At the WC level, monoclinic Hg1 Mn1 O2 Se2 Sr2 (space group Cm) (remark: doubtful: it includes the strain energy of another functional's geometry) shows a formation energy of -1.69 eV per atom. At the rVV10 level, monoclinic P1 S2 Sb2 (space group C2/m) shows a bulk modulus of 35 GPa. At the DFT (PBEsol) level, cubic Cs1 F6 Rb2 Rh1 (space group Fm-3m) shows a lowest optical phonon at the zone centre (negative if imaginary) of -87.75 cm⁻¹. According to EAM (force field), cubic Al2 Co1 Fe1 (space group Fm-3m) (at 15 GPa) has a lowest optical phonon at the zone centre (negative if imaginary) of 226.1 cm⁻¹. According to DFT (r2SCAN), trigonal Hf1 N2 Ti1 (space group P-3m1) has a resistivity at 300 K of 22.2 μΩ cm. According to DFT-LDA, cubic perovskite CsHgF3 (remark: doubtful) has a hole mass (harmonic mean over directions) of 0.743 m_e. According to HSE06+D3(BJ), rhombohedral Ag1 C1 F3 O3 S1 (space group R-3) has a formation energy of -1.31 eV per atom. According to DFT (PBEsol), NaTlTeSe4 (space group Cm) has a shear modulus (Hill average) of 9.35 GPa, a Young's modulus (Hill average) of 25.10 GPa, a Poisson's ratio (Hill average) of 0.343, a longitudinal speed of sound in a polycrystal of 2.580 km/s and a transverse speed of sound in a polycrystal of 1.262 km/s. According to OFR2, GaAlB2As4 (space group Amm2) has a hole mass (harmonic mean over directions) of 0.191 m_e. According to hybrid DFT (HSE06), orthorhombic Cs1 Li4 Rb1 Sb2 (space group Pmm2) has a hole mass (harmonic mean over directions) of 0.369 m_e. At the DFT (r2SCAN) level, trigonal Ge3 Pb4 Si1 (space group P3m1) (-1.5% isotropic strain within the (10-10) plane) shows a lattice constant c of 14.43 Å, a density of 7.264 g/cm³, a mean distance to the nearest neighbour of 2.635 Å, a shortest distance from Ge to its first shell of neighbours of 2.408 Å, a longest distance from Ge to its first shell of neighbours of 2.738 Å and a strain normal to the (10-10) plane of 0.998 %. According to DFT (r2SCAN), rhombohedral C2 Hf1 Nb1 (space group R-3m) (+3% isotropic strain within the (11-20) plane) has a volume of 12.4 Å³ per atom.